Calculated properties

Crystal  Space group  Functional  Remark  Result
Ba(VO)2(AsO4)2  Cc  r2SCAN+U  -  number of electrons in occupied 4p states per As atom 1.2; centroid of the occupied As 4p PDOS (E_VBM = 0) -6.16 eV; number of electrons in occupied 2p states per O atom 4.9; centroid of the occupied O 2p PDOS (E_VBM = 0) -3.71 eV
SrRh  P63/mmc  r2SCAN  metallic, and in good metals electrons carry most of the heat  Pugh's ductility index (B/G) 2.36; speed of longitudinal sound waves 3.99 km s⁻¹; transverse elastic wave velocity v_t 2.07 km s⁻¹; average sound speed v_avg 2.32 km s⁻¹; Debye temperature 229 K; minimum lattice thermal conductivity 0.50 W/m-K
InCrSe2  R3m  r2SCAN  -  net magnetization 0.76 μB/atom
YbMn2As2  P-3m1  r2SCAN  -  ε″ (interband, 3 eV) 9.6; ε″ (interband, 5 eV) 8.7
Co2PdTe6  P-31m  r2SCAN+rVV10  -  average partial charge on cobalt by Bader partitioning 0.12 e; average partial charge on palladium by Bader partitioning -0.20 e; average partial charge on tellurium by Bader partitioning -0.01 e
InAl2Cl8  C2/m  r2SCAN+rVV10  -  number of electrons in occupied 5s states per In atom 1.4; centroid of the occupied In 5s PDOS (E_VBM = 0) -3.81 eV; number of electrons in occupied 5p states per In atom 1.1; number of electrons in occupied 3p states per Al atom 1.5; number of electrons in occupied 3p states per Cl atom 5.4; centroid of the occupied Cl 3p PDOS (E_VBM = 0) -3.76 eV
K2ScIO6  R-3m  r2SCAN + SOC  -  valence-band spin-splitting energy 0.00 meV; VB spin-splitting coefficient α 0.00 eV Å; spin-orbit-induced spin splitting in the conduction band 0.00 meV; SOC-induced spin-splitting parameter α (conduction band) 0.00 eV Å
HfTi2Ni3PdAs4  Pm  r2SCAN  -  single-crystal elastic constant C46 -1.0 GPa